When CdMnSe<sub>2</sub> (space group Cm, no. 8) (+0.8% biaxial strain in the (001) plane) is calculated with mBJ (remark: doubtful), the harmonic mean of the directional hole effective masses is 0.655 m_0.
We ran HSE06+D3 on La2GeCl2 (space group R-3m) (+2.4% biaxial strain in the (0001) plane, other dimensions held) and found that its calculated smallest valence-to-conduction band gap at the same k-point is 1.143 eV, its harmonic mean of the directional hole effective masses is 0.754 m_0, its strain-induced change in total energy is 10.46 meV/atom and its mean in-plane stress σ<sub>∥</sub> (positive = tensile) is 2.221 GPa.